compound, symmetry, system, theory, remark, E_f [eV]
CaMg8Cu4, C2/m, "neutral Cu vacancy, 26-atom cell, from the pure elements", DFT-PBEsol, -, 1.1
Hg3ZnS2Se2, #35, "neutral vacant zinc site, 32-atom cell, from the pure elements", DFT (r2SCAN), -, 3.5
BaSrZn2Sn2, #164, "neutral vacant tin site, 24-atom cell, from the pure elements", hybrid DFT (HSE06), doubtful: it includes the strain energy of another functional's geometry, 2.5
Mg3CuAl3Ge2, #157, "neutral germanium-on-magnesium antisite, 27-atom cell, from the pure elements", SG4, doubtful: it includes the strain energy of another functional's geometry, 0.7
Ge7SiC4, P3m1, "neutral Si-on-Ge antisite (site 5 of 7), 36-atom cell, from the pure elements", PET-OMAD-S (machine-learned potential), -, -0.5
HfTi3C2, #164, "neutral vacant carbon site (next to 6 Ti), 36-atom cell, from the pure elements", r²SCAN+SOC, doubtful: it includes the strain energy of another functional's geometry, 3.0
In3GaPAs3, P1, "neutral As vacancy (next to 4 In), 32-atom cell, from the pure elements", hybrid DFT (HSE06), doubtful: it includes the strain energy of another functional's geometry, 2.9
Si3Ge2Sn, #1, "neutral vacant silicon site (site 4 of 6), 48-atom cell, from the pure elements", DFT (r2SCAN), doubtful: a label or description may not fit the structure that was computed, 1.6
TaMoS3Se, #156, "neutral selenium-on-sulfur antisite (site 4 of 6), 36-atom cell, from the pure elements", rVV10, -, 0.5
V3Mo5, #229, "neutral vacant molybdenum site (next to 2 Mo and 6 V), 32-atom cell, Mo-rich", r²SCAN+SOC, -, 3.9
Sc2TeS, #194, "neutral vacant sulfur site, 32-atom cell, from the pure elements", MACE-MPA-0 (machine-learned potential), -, 4.3
Mg4RhPd2Ag, #166, "neutral silver-on-palladium antisite, 32-atom cell, from the pure elements", PET-MAD-S 1.6 (machine-learned potential), -, 1.0
AgCuSnTe3, P21/m, "neutral Te-on-Ag antisite, 24-atom cell, from the pure elements", BEEF-vdW, doubtful: it includes the strain energy of another functional's geometry, 0.6
V2WMoS8, #187, "neutral lithium in an interstitial position, 36-atom cell, from the pure elements", rVV10, -, -1.9
HfCuZn, #187, "neutral zinc-on-copper antisite, 36-atom cell, from the pure elements", DFT (r2SCAN), -, -0.2
In3Ga4AsSb6, Cm, "neutral Ga vacancy (site 3 of 4), 42-atom cell, from the pure elements", DFT (r2SCAN), -, 2.6